Computed values

r2SCAN+SOC gives Sn₂Ru₂LaCa in P4mm a calculated band gap of 0.00 eV.
PBEsol predicts that Bi₂Ca₃ in P3̄m1 (remark: without LO-TO splitting) has a top optical phonon of 173 cm-1.
PBEsol gives Zn3MoO6 in R3 (+1% biaxial strain in the (0001) plane) (remark: without LO-TO splitting) a top optical phonon of 786 cm-1.
PET-MAD-S 1.6 (machine-learned potential) gives AlBN₂ in R3m (under biaxial strain of +3% in the (0001) plane) a volume of 8.6 Å³/atom.
r²SCAN gives hexagonal LiO (under biaxial strain of +1% in the (112̄0) plane) a lowest optical phonon at the zone centre (negative if imaginary) of 127.2 cm⁻¹, a mean electronic relative permittivity of 2.862 and a long-wavelength refractive index (mean over directions) of 1.692.
MACE-MPA-0 (machine-learned potential) predicts that Hf₂SiC in P6₃/mmc has an elastic constant C44 of 130.3 GPa, a Poisson's ratio (Hill average) of 0.247, a longitudinal speed of sound in a polycrystal of 5.322 km/s, a transverse speed of sound in a polycrystal of 3.085 km/s and an elastic Debye temperature of 407.9 K.
SOGGA predicts that In₂ScN₃ in P3̄m1 (under biaxial strain of -1% in the (0001) plane) has a volume of 11.8 Å³/atom.
r2SCAN+D3(BJ) predicts that WReSe3Te in P3m1 has a volume of 21.5 Å³/atom.
PBEsol gives GaAu₃Ca₂ in Cm a density of states within about 0.2 eV of the Fermi level of 0.532 states/eV per atom, a shear modulus (Hill average) of 20.56 GPa, a Young's modulus (Hill average) of 56.53 GPa, a Drude plasma energy (mean over directions) of 4.346 eV, a resistivity times mean free path, ρλ (mean over directions) of 14.98 10⁻¹⁶ Ω m² and a Poisson's ratio (Hill average) of 0.375.
HSE06 predicts that Al₂Ga₃N₄As in Cm (remark: doubtful) has a calculated band gap of 0.37 eV.
r2SCAN+D3(BJ)-ATM predicts that Hg₂GeTe₄ in I4̄2m has an energy of formation of -0.12 eV/atom.
MACE-MPA-0 (machine-learned potential) predicts that NiMo₃Nb₄ in Pmmm has an energy of formation of -0.10 eV/atom.
vdW-DF predicts that SnCoLa₂ in R3m has a volume of 27.6 Å³/atom.
LDA gives AlGa2P2Sb in Cm (-2% biaxial strain in the (100) plane) a volume of 21.6 Å³/atom.
PBEsol gives Cu₂Ta in Fmmm (remark: doubtful: it relaxed to a cell whose proportions differ from the given one's by over 8%) a bulk modulus of 184 GPa.
PBEsol gives In₂Cu₄TiSc in P4/mmm a calculated band gap of 0.00 eV.
r²SCAN predicts that BiInS₃ in Pnma (remark: doubtful) has a hole mass (harmonic mean over directions) of 1.027 m_e.
MACE-MPA-0 (machine-learned potential) gives MgZnO2 in R-3m (+0.8% uniaxial strain along [0001]) an energy relative to the unstrained cell of 0.513 meV/atom and a uniaxial stress, positive in tension of 2.076 GPa.
PET-OMAD-S (machine-learned potential) predicts that InGa5Sb6 in R3 (-1% biaxial strain in the (0001) plane) (remark: without LO-TO splitting) has a top optical phonon of 218 cm-1.
r²SCAN predicts that InZnTi₄N₂ in P6̄m2 has an energy of formation of -1.18 eV/atom.
PBEsol predicts that Cd₂MgBeTe₄ in Cm has a longitudinal speed of sound in a polycrystal of 3.528 km/s, a transverse speed of sound in a polycrystal of 1.778 km/s and an elastic Debye temperature of 189.7 K.
HSE06+D3(BJ) predicts that YGeTe₃ in P3̄1m has a calculated band gap of 0.88 eV.
HSE06 predicts that Pb₄ZnSe₂Te₃ in I4̄m2 has a calculated band gap of 0.84 eV.
r2SCAN+SOC predicts that Sn₃NiBa in I4mm has a density of states within about 0.2 eV of the Fermi level of 0.355 states/eV per atom.
r2SCAN+D3(BJ) gives GaAl₂In₂P₄As in Imm2 a static permittivity of 11.3.
r²SCAN gives Zr5Ru3 in P4/mmm (-2.25% uniaxial strain along [110], other dimensions held) a density of states within about 0.2 eV of the Fermi level of 0.632 states/eV per atom, an energy relative to the unstrained cell of 7.458 meV/atom and a uniaxial stress, positive in tension of -5.900 GPa.
DD-PBE0 gives AuLaTe₂ in C2/m a calculated band gap of 1.04 eV.
HSE06 gives ScMgS₂ in R3̄m a bulk modulus of 92 GPa.
PBEsol predicts that AuCa₂O₂Br in R3̄m (ε_biax = -4.5% in the (0001) plane, all other strains zero) has a lowest optical phonon at the zone centre (negative if imaginary) of 79.48 cm⁻¹, a mean electronic relative permittivity of 4.797, a long-wavelength refractive index (mean over directions) of 2.190 and a birefringence (extraordinary less ordinary index) of -0.124.
LDA (VWN) predicts that YSm₂Mg in P4mm has a net moment of 3.22 μB/atom.
PBEsol+D3 gives Al₂Ca₃Te₆ in R3 (under biaxial strain of -2% in the (0001) plane) an energy relative to the unstrained cell of 5.514 meV/atom and a mean in-plane stress, positive in tension of -1.199 GPa.
r²SCAN gives RuYNaH₆ in F4̄3m (under biaxial strain of -1.6% in the (111) plane) a volume of 9.3 Å³/atom.